compound, system, theory, remark, result
bare (111)-oriented gold surface, "ordered monolayer of the phosphonic acid C7H9O3P (R-PO(OH)2 → RPO3H* + ½ H2, R = benzyl), 4.58 molecules per square nanometre, with 2 in the computational cell", r2SCAN+rVV10 on rev-vdW-DF2 geometries, this kind of calculation missed its lab check; such changes were mostly too negative; without the herringbone reconstruction, Φ_coated − Φ_uncoated -0.10 eV
bare (111)-oriented nickel surface, "ordered monolayer of the thiol C12H26S (R-SH → RS* + ½ H2, R = dodecyl), 3.85 molecules per square nanometre, with 1 in the computational cell", rev-vdW-DF2, this kind of calculation missed its lab check; such changes were mostly too negative, Φ_coated − Φ_uncoated -1.93 eV
bare (0001)-oriented cobalt surface, "ordered monolayer of the carboxylic acid C7H5F9O2 (R-COOH → RCOO* + ½ H2, R = 1H,1H,2H,2H-perfluorohexyl), 3.81 molecules per square nanometre, with 2 in the computational cell", BEEF-vdW on rev-vdW-DF2 geometries, this kind of calculation missed its lab check; such changes were mostly too negative, Φ_coated − Φ_uncoated 0.77 eV
Si(111):H (1 H per topmost Si), "ordered monolayer of the alkene C8H3F5 (Si-H* + R-CH=CH2 → Si-CH2CH2R*, R = pentafluorophenyl), 3.13 molecules per square nanometre, with 2 in the computational cell", rev-vdW-DF2, this kind of calculation missed its lab check; such changes were mostly too negative, "work function change upon coating (vacuum level shift, no band bending) 0.91 eV"
unfunctionalized RuO₂(110), "ordered monolayer of the phosphonic acid C8H19O3P (R-PO(OH)2 → RPO3H* + H*, R = octyl, H* on a surface anion), 3.4 molecules per square nanometre, with 2 in the computational cell", rev-vdW-DF2, "this kind of calculation missed its lab check; r2SCAN+rVV10's magnetism here may be an artefact; such changes were mostly too negative; without spin, though the layer may be magnetic", Φ_coated − Φ_uncoated -0.35 eV
unfunctionalized NiAl(110), "ordered monolayer of the alkyne C14H26 (R-C≡CH → RCC* + ½ H2, R = dodecyl), 3.46 molecules per square nanometre, with 2 in the computational cell", r2SCAN+rVV10 on rev-vdW-DF2 geometries, this kind of calculation missed its lab check; such changes were mostly too negative, Φ_coated − Φ_uncoated -1.50 eV
bare Ir(111), "ordered monolayer of the phosphonic acid C11H23O3P (R-PO(OH)2 → RPO3H* + ½ H2, R = undec-10-enyl), 3.93 molecules per nm², 1 per cell", BEEF-vdW on rev-vdW-DF2 geometries, this kind of calculation missed its lab check; such changes were mostly too negative, Φ_coated − Φ_uncoated -1.70 eV
clean alpha-Al₂O₃ (11̄02), "ordered monolayer of the alcohol C10H5F17O (R-OH → RO* + H*, R = 1H,1H,2H,2H-perfluorodecyl, H* on a surface anion), 2.05 molecules per square nanometre, with 1 in the computational cell", r2SCAN+rVV10 on rev-vdW-DF2 geometries, this kind of calculation missed its lab check; such changes were mostly too negative, "work function change upon coating (vacuum level shift, no band bending) -0.84 eV"
bare (111)-oriented rhodium surface, "ordered monolayer of the thiol C12H10S (R-SH → RS* + ½ H2, R = biphenyl-4-yl), 3.22 molecules per square nanometre, with 1 in the computational cell", rev-vdW-DF2, this kind of calculation missed its lab check; such changes were mostly too negative, Φ_coated − Φ_uncoated -1.54 eV
bare (111)-oriented silver surface, "ordered monolayer of the alkyne C12H5F17 (R-C≡CH → RCC* + ½ H2, R = 1H,1H,2H,2H-perfluorodecyl), 3.47 molecules per square nanometre, with 1 in the computational cell", optB88-vdW on rev-vdW-DF2 geometries, this kind of calculation missed its lab check; such changes were mostly too negative; noisy by about 0.05 eV, Φ_coated − Φ_uncoated 0.44 eV
bare (0001)-oriented titanium surface, "ordered monolayer of the amine C18H39N (R-NH2 → RNH2*, R = octadecyl), 5.39 molecules per square nanometre, with 2 in the computational cell", r2SCAN+rVV10 on rev-vdW-DF2 geometries, "this kind of calculation missed its lab check; r2SCAN+rVV10's magnetism here may be an artefact; such changes were mostly too negative; without spin, though the layer may be magnetic; its size may be too small, as electrons may leak into the layer", Φ_coated − Φ_uncoated -3.13 eV
adsorbate-free β-phase Ga₂O₃(010), "ordered monolayer of the alcohol C8H18O (R-OH → RO* + H*, R = octyl, H* on a surface anion), 2.91 molecules per square nanometre, with 2 in the computational cell", optB88-vdW on rev-vdW-DF2 geometries, this kind of calculation missed its lab check; such changes were mostly too negative; includes a rearrangement of the surface, "work function change upon coating (vacuum level shift, no band bending) -0.08 eV"